Computed values

Compound	System	Functional	Force pulling the Al(OH) back (at 6.57 fs) [eV/Å]	Force pulling the Al(OH) back (at 13.5 fs) [eV/Å]	Force pulling the Al(OH) back (at 21.32 fs) [eV/Å]	Force pulling the Al(OH) back (at 31.78 fs) [eV/Å]	Force pulling the Al(OH) back (at 43.78 fs) [eV/Å]	Force pulling the Al(OH) back (at 58.78 fs) [eV/Å]
OH/H-terminated AlN(10-10) surface, with one OH atop every topmost Al and one H atop every topmost N	recoil ejection of Al(OH) from the surface, kick along the outward normal to the group Al(OH) as a whole, which has 3 Al-N bonds to the surface and whose Al lies 2.16 Å below the highest atom, 0.93 nm² cell at 0 K, one trajectory after a recoil of 15.55 eV	r2SCAN molecular dynamics	5.44	6.60	6.00	4.83	2.91	1.97